[BEEF-vdW + harmonic transition-state theory on rescaled rev-vdW-DF2 geometries and vibrations] inward diffusion of C at the ferromagnetic Co(0001) surface, 2.1 C atoms/nm², from its most stable site on the surface to that up to 2.15 Å deep (remark: the same calculation in rev-vdW-DF2 missed its lab check): log₁₀(k/s⁻¹) at 200 °C = 0.9, log₁₀(k/s⁻¹) at 300 °C = 3.0, log₁₀(k/s⁻¹) at 400 °C = 4.5
[BEEF-vdW + harmonic transition-state theory on rescaled rev-vdW-DF2 geometries and vibrations] outward diffusion of H at the Si/Ti-terminated TiSi(210) surface, axes b < c < a, 1.0 H atoms/nm², from its most stable site 2.15 to 4.3 Å deep to that up to 2.15 Å deep, no tunneling (remark: not checked against measurements): log₁₀(k/s⁻¹) at 200 °C = 5.8, log₁₀(k/s⁻¹) at 300 °C = 7.1, log₁₀(k/s⁻¹) at 400 °C = 8.0
[transition-state theory on r²SCAN+rVV10] hydrogenated amorphous silicon, with 10% H (modelled as H12Si108), reaction Si-Si + H2S → Si-SH + H-Si of one molecule with one Si-Si bond, at one 2.29 Å bond picked as typical, with the attacked Si bonded to 1 H and 3 Si, and the leaving Si to 4 Si at angles of 103°, 113° and 123° to the bond (remark: not checked against measurements; a learned potential made the glass; may be several orders of magnitude too high; the attacked bond doesn't fully break; no tunnelling or back reaction): log10(k/s⁻¹) at 25 °C, with the molecule already next to the bond = -9.8
[rev-vdW-DF2 + harmonic transition-state theory] out-diffusion of boron at the (10-10) face of ruthenium, B areal density 1.4 nm⁻², from the energetically preferred site 2.15–4.3 Å below the surface to that in the top 2.15 Å (remark: not checked against measurements): log₁₀(k/s⁻¹) at 200 °C = -7.2, log₁₀(k/s⁻¹) at 300 °C = -3.6, log₁₀(k/s⁻¹) at 400 °C = -1.1
[RPBE + harmonic transition-state theory on rescaled rev-vdW-DF2 geometries and vibrations] migration of the F atom from a deeper site toward the Sc-terminated (010) surface of ScSi, axes c < a < b, the most weakly bound atom of an adsorbed layer of 5.2 F atoms/nm² (3 per cell), with the others left on the surface, from its most stable site up to 2.15 Å deep to that on the surface (remark: not checked against measurements; a lower route may have been missed; the saddle leads to a state with another adatom moved): log₁₀(k/s⁻¹) at 200 °C = 11.5, log₁₀(k/s⁻¹) at 300 °C = 11.7, log₁₀(k/s⁻¹) at 400 °C = 11.9
[transition-state theory on r²SCAN+rVV10] hydrogenated amorphous silicon carbide (SiC:H) with 42% H (modelled as Si40C44H60), reaction Si-H + H2S → Si-SH + H2 of one molecule with one Si-H bond, at one 1.5 Å bond picked for a low transition state, with the attacked Si bonded to 1 H and 3 C, and the leaving H to 1 Si (remark: not checked against measurements; the glass is a bond-switching model; may be several orders of magnitude too high; no tunnelling or back reaction): log10(k/s⁻¹) at 25 °C, with the molecule already next to the bond = -12.0, log10 of the reaction rate per bond in s⁻¹ at 25 °C, in equilibrium with the gas at 1 bar = -19.5
[r²SCAN+rVV10 + harmonic transition-state theory on rescaled rev-vdW-DF2 geometries and vibrations] inward fluorine diffusion at ZrSi2(021) (Si-terminated), c < a < b setting, F at 1.6 nm⁻², most stable surface site → most stable subsurface site ≤ 2.58 Å deep (remark: not checked against measurements): log₁₀(k/s⁻¹) at 200 °C = -18.1, log₁₀(k/s⁻¹) at 300 °C = -12.7, log₁₀(k/s⁻¹) at 400 °C = -9.0
[RPBE + harmonic transition-state theory on rescaled rev-vdW-DF2 geometries and vibrations] inward diffusion of N at the Si-terminated hexagonal MoSi2(10-11) surface, the most weakly bound atom of an adsorbed layer of 5.6 N atoms/nm² (4 per cell), with the others left on the surface, from its most stable site on the surface to that up to 2.15 Å deep (remark: not checked against measurements; the layer reconstructs the surface, and other reconstructions may be lower; metastable, as a structure with another adatom moved lies lower; a whole plane shifted sideways, so it may depend on the slab's size; a lower route may have been missed; the saddle leads to a state with another adatom moved): log₁₀(k/s⁻¹) at 200 °C = 2.3, log₁₀(k/s⁻¹) at 300 °C = 4.1, log₁₀(k/s⁻¹) at 400 °C = 5.4
[rev-vdW-DF2 + harmonic transition-state theory] out-diffusion of sulfur at the (0001) face of titanium, absorbed S (up to 2.15 Å deep) to adsorbed, each in its lowest-energy site, 1.9 atoms/nm² (remark: not checked against measurements; magnetic, but relaxed without spin; a whole plane shifted sideways, so it may depend on the slab's size; rough, as the saddle is mainly a motion of other atoms): log₁₀(k/s⁻¹) at 200 °C = 10.4, log₁₀(k/s⁻¹) at 300 °C = 10.8, log₁₀(k/s⁻¹) at 400 °C = 11.2
[transition-state theory on r²SCAN+rVV10] silicon-rich hydrogenated amorphous silicon nitride (SiN:H) with 13% H (modelled as Si52N56H16), reaction Si-H + H2 → Si-H + H2 of one molecule with one Si-H bond, at one 1.5 Å bond picked for a low transition state, with the attacked Si bonded to 1 H, 1 N and 2 Si, and the leaving H to 1 Si (remark: not checked against measurements; the glass is a bond-switching model; may be several orders of magnitude too high; a higher saddle may lie on the way; no tunnelling or back reaction): log10(k/s⁻¹) at 25 °C, with the molecule already next to the bond = -1.4, log10 of the reaction rate per bond in s⁻¹ at 25 °C, in equilibrium with the gas at 1 bar = -33.0
[rev-vdW-DF2 + harmonic transition-state theory] migration of the O atom from a deeper site toward the Si-terminated (011) surface of IrSi, b shortest, c longest (b < a < c), O layer of 10.2 nm⁻², 8 per cell, least tightly bound atom from its most stable site at depth ≤ 2.15 Å to its most stable site on the surface, with the others still on the surface (remark: not checked against measurements; the layer reconstructs the surface, and other reconstructions may be lower; a whole plane shifted sideways, so it may depend on the slab's size; the highest saddle may be that of a move along the surface; the saddle leads to a state with a displaced host atom): log₁₀(k/s⁻¹) at 200 °C = -3.1, log₁₀(k/s⁻¹) at 300 °C = -0.2, log₁₀(k/s⁻¹) at 400 °C = 1.7
[r²SCAN+rVV10 + harmonic transition-state theory on rescaled rev-vdW-DF2 geometries and vibrations] outward diffusion of O at the Si/Ti-terminated C54-TiSi2(131) surface, axes a < b < c, the most weakly bound atom of an adsorbed layer of 9.5 O atoms/nm² (7 per cell), with the others left on the surface, from its most stable site up to 2.15 Å deep to that on the surface (remark: not checked against measurements): log₁₀(k/s⁻¹) at 200 °C = 4.8, log₁₀(k/s⁻¹) at 300 °C = 6.2, log₁₀(k/s⁻¹) at 400 °C = 7.3
[transition-state theory on r²SCAN+rVV10] amorphous Ta3N5, reaction Ta-N + CH3OH → Ta-OCH3 + H-N of one molecule with one Ta-N bond, at one 2.11 Å bond picked for a low transition state, with the attacked Ta bonded to 6 N, and the leaving N to 4 Ta at angles of 95°, 119° and 148° to the bond (remark: not checked against measurements; a learned potential made the glass; other bonds change too; may be several orders of magnitude too high; the search is unsure in glasses with a metal; the attacked bond doesn't fully break; no tunnelling or back reaction): log10(k/s⁻¹) at 25 °C, with the molecule already next to the bond = 4.4, log10 of the reaction rate per bond in s⁻¹ at 25 °C, in equilibrium with the gas at 1 bar = -16.3
[r²SCAN+rVV10 + harmonic transition-state theory on rescaled rev-vdW-DF2 geometries and vibrations] inward diffusion of H at the Al-terminated γ-TiAl(110) surface, indices of the four-atom cell, the most weakly bound atom of an adsorbed layer of 10.2 H atoms/nm² (7 per cell), with the others left on the surface, from its most stable site on the surface to that up to 2.15 Å deep, no tunneling (remark: not checked against measurements; the slab may have a lower magnetic state; rough, as the saddle is mainly a motion of other atoms): log₁₀(k/s⁻¹) at 200 °C = 1.7, log₁₀(k/s⁻¹) at 300 °C = 3.6, log₁₀(k/s⁻¹) at 400 °C = 5.0
[transition-state theory on r²SCAN+rVV10] non-crystalline SiBCN with 8 atom % H (represented by Si28B24N54C8H10), reaction Si-C + CH3OH → Si-OCH3 + H-C of one molecule with one Si-C bond, attack on Si bonded to 2 N and 2 C, cleaving one typical 1.9 Å bond to C that carries 2 B and 2 Si, at 95°, 115° and 130° to that bond (remark: not checked against measurements; the glass is a bond-switching model; other bonds change too; this glass's gap and easiest reactions may be those of defects; may be several orders of magnitude too high; includes the molecule's move from another atom, where it may react more easily; the attacked bond doesn't fully break; no tunnelling or back reaction): log10(k/s⁻¹) at 25 °C, with the molecule already next to the bond = -30.4
[transition-state theory on r²SCAN+rVV10] Si32P4O74 supercell representing PSG with Si/P = 8, reaction P-O + HBr → P-Br + H-O of one molecule with one P-O bond, at a single typical bond 1.54 Å long, where the attacked phosphorus has 4 P–O bonds and the leaving oxygen has 1 O–P and 1 O–Si bonds 157° apart (remark: not checked against measurements; the glass is a bond-switching model; may be several orders of magnitude too high; rough, as the saddle's unstable mode wasn't resolved; no tunnelling or back reaction): log10(k/s⁻¹) at 25 °C, with the molecule already next to the bond = -31.5, log10 of the reaction rate per bond in s⁻¹ at 25 °C, in equilibrium with the gas at 1 bar = -31.8
[transition-state theory on r²SCAN+rVV10] amorphous-phase TeO2, reaction Te-O + NH3 → Te-NH2 + H-O of one molecule with one Te-O bond, one scissile bond of 1.95 Å selected for a low-lying transition state, with 4 O around the target Te and 2 Te around the leaving O, whose other bond is at 134° to it (remark: not checked against measurements; a learned potential made the glass; may be several orders of magnitude too high; leaves out any barrier to the bond's final parting; no tunnelling or back reaction): log10(k/s⁻¹) at 25 °C, with the molecule already next to the bond = 5.7, log10 of the reaction rate per bond in s⁻¹ at 25 °C, in equilibrium with the gas at 1 bar = -5.1
[BEEF-vdW + harmonic transition-state theory on rescaled rev-vdW-DF2 geometries and vibrations] inward diffusion of Cl at the Si/Ti-terminated Ti5Si3(0001) surface, 2.1 Cl atoms/nm², from its most stable site on the surface to that up to 2.15 Å deep (remark: not checked against measurements): log₁₀(k/s⁻¹) at 200 °C = -31.5, log₁₀(k/s⁻¹) at 300 °C = -23.8, log₁₀(k/s⁻¹) at 400 °C = -18.5
[r²SCAN+rVV10 + harmonic transition-state theory on rescaled rev-vdW-DF2 geometries and vibrations] B diffusion into the Rh(110) surface, B at 1.6 at./nm², from its strongest binding site on the surface to its strongest within 2.15 Å below it (remark: not checked against measurements): log₁₀(k/s⁻¹) at 200 °C = 5.7, log₁₀(k/s⁻¹) at 300 °C = 6.9, log₁₀(k/s⁻¹) at 400 °C = 7.8
[r²SCAN+rVV10 + harmonic transition-state theory on rescaled rev-vdW-DF2 geometries and vibrations] outward diffusion of F at the Si-terminated NiSi2(111) surface, the most weakly bound atom of an adsorbed layer of 5.9 F atoms/nm² (3 per cell), with the others left on the surface, from its most stable site 2.58 to 5.16 Å deep to that up to 2.58 Å deep (remark: not checked against measurements; a whole plane shifted sideways, so it may depend on the slab's size): log₁₀(k/s⁻¹) at 200 °C = 4.1, log₁₀(k/s⁻¹) at 300 °C = 5.5, log₁₀(k/s⁻¹) at 400 °C = 6.5
[transition-state theory on r²SCAN+rVV10] amorphous As2Se3, reaction As-Se + H2 → As-H + H-Se of one molecule with one As-Se bond, at one 2.44 Å bond picked for a low transition state, with the attacked As bonded to 3 Se, and the leaving Se to 2 As at an angle of 84° to the bond (remark: not checked against measurements; a learned potential made the glass; other bonds change too; may be several orders of magnitude too high; no tunnelling or back reaction): log10(k/s⁻¹) at 25 °C, with the molecule already next to the bond = -2.3, log10 of the reaction rate per bond in s⁻¹ at 25 °C, in equilibrium with the gas at 1 bar = -12.5
[RPBE + harmonic transition-state theory on rescaled rev-vdW-DF2 geometries and vibrations] upward diffusion of subsurface oxygen at the Ni/Si-terminated (010) facet of NiSi, b shortest, c longest (b < a < c), O layer of 10.4 nm⁻², 6 per cell, least tightly bound atom from its most stable site at depth ≤ 2.15 Å to its most stable site on the surface, with the others still on the surface (remark: not checked against measurements; a whole plane shifted sideways, so it may depend on the slab's size; metastable, as a structure with another adatom moved lies lower): log₁₀(k/s⁻¹) at 200 °C = 2.3, log₁₀(k/s⁻¹) at 300 °C = 4.2, log₁₀(k/s⁻¹) at 400 °C = 5.5
[rev-vdW-DF2 + harmonic transition-state theory] inward phosphorus diffusion at TaSi2(10-12) (Si-terminated), P at 1.0 at./nm², from its strongest binding site on the surface to its strongest within 2.15 Å below it (remark: not checked against measurements; rough, as the saddle is mainly a motion of other atoms): log₁₀(k/s⁻¹) at 200 °C = -33.0, log₁₀(k/s⁻¹) at 300 °C = -25.0, log₁₀(k/s⁻¹) at 400 °C = -19.4
[RPBE + harmonic transition-state theory on rescaled rev-vdW-DF2 geometries and vibrations] inward carbon diffusion at Al3Ta(110) (Al-terminated), 1.4 × 10¹⁴ C atoms/cm², migration from the most favorable site no deeper than 2.15 Å to the most favorable one 2.15–5 Å deep (remark: not checked against measurements; a whole plane shifted sideways, so it may depend on the slab's size; a lower route may have been missed): log₁₀(k/s⁻¹) at 200 °C = -13.3, log₁₀(k/s⁻¹) at 300 °C = -8.7, log₁₀(k/s⁻¹) at 400 °C = -5.4
[RPBE + harmonic transition-state theory on rescaled rev-vdW-DF2 geometries and vibrations] upward diffusion of subsurface nitrogen at the Co/Si-terminated (100) facet of CoSi, least tightly bound of 4 adsorbed N per cell (5.1 per nm²), returning to its most stable surface site from its most stable site up to 2.15 Å below, with the others kept on the surface (remark: not checked against measurements; magnetic, but relaxed without spin; the saddle leads to a state with a displaced host atom): log₁₀(k/s⁻¹) at 200 °C = 10.9, log₁₀(k/s⁻¹) at 300 °C = 11.4, log₁₀(k/s⁻¹) at 400 °C = 11.6
[BEEF-vdW + harmonic transition-state theory on rescaled rev-vdW-DF2 geometries and vibrations] F diffusion into the Cu(111) surface, F coverage 5.9 nm⁻² (3 per cell), least strongly bound atom, lowest-energy adsorption site → lowest-energy subsurface site (depth ≤ 2.15 Å), others stay on the surface (remark: not checked against measurements; a lower route may have been missed; rough, as the saddle is mainly a motion of other atoms; the saddle leads to a state with another adatom moved): log₁₀(k/s⁻¹) at 200 °C = -9.7, log₁₀(k/s⁻¹) at 300 °C = -5.9, log₁₀(k/s⁻¹) at 400 °C = -3.2
[rev-vdW-DF2 + harmonic transition-state theory] outward diffusion of C at the Mo(100) surface, 1.3 C atoms/nm², from its most stable site 2.15 to 4.3 Å deep to that up to 2.15 Å deep (remark: this method missed its lab check): log₁₀(k/s⁻¹) at 200 °C = -2.1, log₁₀(k/s⁻¹) at 300 °C = 0.6, log₁₀(k/s⁻¹) at 400 °C = 2.5
[transition-state theory on r²SCAN+rVV10] amorphous-phase MgSiO3, reaction Mg-O + H2 → Mg-H + H-O of one molecule with one Mg-O bond, for one 2.01 Å bond chosen for a low-energy transition state, attacked Mg bonded to 4 O, leaving O bonded to 1 Si and 3 Mg at 88°, 91° and 122° to that bond (remark: not checked against measurements; a learned potential made the glass; other bonds change too; may be several orders of magnitude too high; the search is unsure in glasses with a metal; rough, as the saddle's unstable mode wasn't resolved; a higher saddle may lie on the way; no tunnelling or back reaction): log10(k/s⁻¹) at 25 °C, with the molecule already next to the bond = -1.7
[RPBE + harmonic transition-state theory on rescaled rev-vdW-DF2 geometries and vibrations] inward phosphorus diffusion at Mo3Si(110) (Si-terminated), P at 1.5 at./nm², from its strongest binding site on the surface to its strongest within 2.15 Å below it (remark: not checked against measurements; the saddle leads to a state with a displaced host atom): log₁₀(k/s⁻¹) at 200 °C = -20.2, log₁₀(k/s⁻¹) at 300 °C = -14.5, log₁₀(k/s⁻¹) at 400 °C = -10.6
[transition-state theory on r²SCAN+rVV10] borophosphosilicate glass (Si28B6P4O75, B:P:Si = 3:2:14), reaction B-O + HBr → B-Br + H-O of one molecule with one B-O bond, at a single typical bond 1.35 Å long, where the attacked boron has 3 B–O bonds and the leaving oxygen has 1 O–B and 1 O–Si bonds 142° apart (remark: not checked against measurements; the glass is a bond-switching model; may be several orders of magnitude too high; the highest of 2 saddles; no tunnelling or back reaction): log10(k/s⁻¹) at 25 °C, with the molecule already next to the bond = -14.9, log10 of the reaction rate per bond in s⁻¹ at 25 °C, in equilibrium with the gas at 1 bar = -21.8
[rev-vdW-DF2 + harmonic transition-state theory] upward diffusion of subsurface boron at the Al/Ru-terminated (110) facet of RuAl, absorbed B (up to 2.15 Å deep) to adsorbed, each in its lowest-energy site, 1.3 atoms/nm² (remark: not checked against measurements): log₁₀(k/s⁻¹) at 200 °C = 9.8, log₁₀(k/s⁻¹) at 300 °C = 10.3, log₁₀(k/s⁻¹) at 400 °C = 10.8
[rev-vdW-DF2 + harmonic transition-state theory] out-diffusion of sulfur at the (110) face of niobium, absorbed S (up to 2.15 Å deep) to adsorbed, each in its lowest-energy site, 1.6 atoms/nm² (remark: not checked against measurements; a host atom moved far off its site): log₁₀(k/s⁻¹) at 200 °C = 10.9, log₁₀(k/s⁻¹) at 300 °C = 11.3, log₁₀(k/s⁻¹) at 400 °C = 11.5